Simulation summary

At the rev-vdW-DF2 level, atomic N adsorbed on Rh(100) shows a nearest surface Rh distance from adsorbate N of 2.02 Å.